{"formula": "PdPtSn2 intermetallic", "sg": "Pmn21", "case": "+4.5% shear strain between [010] and [100]", "xc": "GGA-PBEsol", "DOS near E_F (about ±0.2 eV) [states/eV per atom]": 0.253, "strain energy E_s [meV per atom]": 9.740, "shearing stress [GPa]": 3.593}
{"formula": "O1-nickel dioxide", "case": "+0.75% biaxial strain in the (0001) plane", "xc": "LDA", "strain energy E_s [meV per atom]": 1.438, "average in-plane stress (tensile positive) [GPa]": 3.328}
{"formula": "CrB-type YbSi", "xc": "r²SCAN", "remark": "without LO-TO splitting", "highest Γ-point phonon frequency [1/cm]": 369}
{"formula": "YV2Fe4Si6 (yttrium vanadium iron silicide)", "sg": "Cmcm", "xc": "GGA-PBE", "ΔH_f [eV per atom]": -0.5}